Task: estimate the vdW-DF-C09 result for Zr2Ti3Si4 [P2_1/c].
Answer: density of states within about 0.4 eV of the Fermi level 0.624 states/eV per atom

Q: What does DFT-HSE06 give for a neutral Ag-on-Ga antisite in AgCu2GaS4 [Pmn21] (32-atom cell)?
A: The density of states within about 0.4 eV of the Fermi level is 0.514 states/eV per atom.